First-principles data

According to r2SCAN, KGa3O5 (space group Pna21) has a decomposition energy ΔE_d (compound minus competing phases) of 36 meV/atom.
According to r2SCAN+rVV10, monoclinic diarsenic tritelluride has a formation enthalpy of -0.01 eV per atom. As measured, it has a formation enthalpy of -37.656 kJ/mol (298.15 K).
At the r2SCAN level, GdMgAlO4 (space group Pnma) shows a formation enthalpy of -3.29 eV per atom.
According to HSE06, AlIrI2Br4 (space group P-1) has a theoretical E_g^dir of 2.75 eV and a theoretical fundamental gap including spin–orbit effects of 2.60 eV.